Within r2SCAN+rVV10, chalcopyrite LiInSe2 (I-42d) is found to have a magnetization M of 0.00 Bohr magnetons per atom.